Calculated properties

ordered Zr0.5Ti1.5C in P-3m1, #164 / DFT (r2SCAN) / ρ: 4.99 g/cc / ΔE vs. competing phases: 78 meV/atom / E_coh per atom: 6.50 eV per atom / DOS(EF): 0.55 per eV per atom
Co3SiC in Cmcm / DFT-PBEsol / ρ: 7.54 g/cc / ΔE vs. competing phases: 72 meV/atom / DOS(EF): 0.62 per eV per atom
tungsten molybdenum nitride WMo2N3 in P63mc, #186 / DFT (r2SCAN) / ρ: 11.47 g/cc / ΔE vs. competing phases: 96 meV/atom / E_coh per atom: 6.04 eV per atom / DOS(EF): 0.34 per eV per atom
Na3VO4 (sodium orthovanadate) in P63mc, #186 / DFT (r2SCAN) / ρ: 2.56 g/cc / ΔE vs. competing phases: 14 meV/atom [experiment: Na3VO4 (cubic): density 2.722 g/cm³]
bismuth iridium oxide Bi2IrO7 in Imma, #74 / r2SCAN+rVV10 / ρ: 8.76 g/cc / ΔE vs. competing phases: 173 meV/atom / E_coh per atom: 4.11 eV per atom / DOS(EF): 0.22 per eV per atom
copper cobalt oxide Cu2Co2O3 in Amm2, #38 / r2SCAN+U / ρ: 5.61 g/cc / ΔE vs. competing phases: 147 meV/atom
palladium telluride Pd5Te3 in P21, #4 / r2SCAN+rVV10 / ρ: 9.29 g/cc / ΔE vs. competing phases: 16 meV/atom / E_coh per atom: 4.07 eV per atom / DOS(EF): 0.35 per eV per atom
CuLaSiTe4 in P-1, #2, NM calculation / r2SCAN+rVV10 / ρ: 5.61 g/cc / E_coh per atom: 3.96 eV per atom / DOS(EF): 0.377 per eV per atom
chalcopyrite lithium indium telluride in I-42d, #122 / r2SCAN+rVV10 / ρ: 4.79 g/cc / ΔE vs. competing phases: -31 meV/atom / E_coh per atom: 3.07 eV per atom [experiment: density 4.87 g/cm³ (tetragonal)]
gadolinium niobium oxide Gd3Nb4O3 in Cm, #8 / DFT (r2SCAN) / ρ: 8.21 g/cc / ΔE vs. competing phases: 80 meV/atom / DOS(EF): 0.60 per eV per atom
Be4N2O3Si in Cmc21, #36 / DFT (r2SCAN) / ρ: 3.11 g/cc / ΔE vs. competing phases: 31 meV/atom / E_coh per atom: 6.11 eV per atom
nickel vanadium germanide Ni2VGe in P63/mmc, #194 / DFT (r2SCAN) / ρ: 8.00 g/cc / ΔE vs. competing phases: 81 meV/atom / E_coh per atom: 4.72 eV per atom / DOS(EF): 0.49 per eV per atom
lutetium vanadium oxide Lu2VO5 in Cmcm, #63 / r2SCAN+U / ρ: 8.06 g/cc / ΔE vs. competing phases: 146 meV/atom
mercury gold gallium telluride Hg2AuGaTe4 in I-42m, #121 / r2SCAN+rVV10 / ρ: 7.63 g/cc / ΔE vs. competing phases: 35 meV/atom / E_coh per atom: 2.48 eV per atom / DOS(EF): 0.00 per eV per atom
SiSeF8 in P212121 / r2SCAN+rVV10 / ρ: 3.24 g/cc / ΔE vs. competing phases: 17 meV/atom / E_coh per atom: 4.06 eV per atom
Mo2C (dimolybdenum carbide) in P-31m, #162 / DFT (r2SCAN) / ρ: 9.07 g/cc / ΔE vs. competing phases: 19 meV/atom / E_coh per atom: 6.41 eV per atom / DOS(EF): 0.64 per eV per atom [experiment: Mo2C (hexagonal close-packed, P63/mmc): density 9.18 g/cm³; Mo2C (β, hexagonal, P63/mmc): cohesive energy 7.18 eV per atom (atomization energy from thermochemical data at 298 K)]
Al10O44Si15 in P1, #1 / hybrid DFT (HSE06) / ρ: 2.19 g/cc / ΔE vs. competing phases: 88 meV/atom
CaNb2O4 in Pbcm / DFT (r2SCAN) / ρ: 5.47 g/cc / ΔE vs. competing phases: 17 meV/atom / E_coh per atom: 6.67 eV per atom
Au2IrWSe6 in P21/m / r2SCAN+rVV10 / ρ: 9.44 g/cc / ΔE vs. competing phases: 114 meV/atom / E_coh per atom: 4.23 eV per atom / DOS(EF): 0.17 per eV per atom
manganese iron oxide MnFeO3 in C2/c, #15 / r2SCAN+U / ρ: 5.07 g/cc [experiment: MnFeO3 (bixbyite, Ia-3): density 5.032 g/cm³ (X-ray)]
magnesium metasilicate ilmenite / DFT (r2SCAN) / ρ: 3.81 g/cc / ΔE vs. competing phases: 109 meV/atom / E_coh per atom: 5.94 eV per atom [experiment: density 3813 kg/m³ (ilmenite)]
beryllium aluminum carbide Be3Al2C3 in P3m1, #156 / DFT (r2SCAN) / ρ: 2.75 g/cc / ΔE vs. competing phases: 56 meV/atom / E_coh per atom: 5.38 eV per atom
intermetallic HfMoMn4 in F-43m, #216 / DFT (r2SCAN) / ρ: 9.20 g/cc / ΔE vs. competing phases: 82 meV/atom / E_coh per atom: 4.16 eV per atom / DOS(EF): 0.64 per eV per atom
BaLaO5Sb in P-1, #2 / DFT (r2SCAN) / ρ: 6.08 g/cc / ΔE vs. competing phases: 114 meV/atom / E_coh per atom: 5.49 eV per atom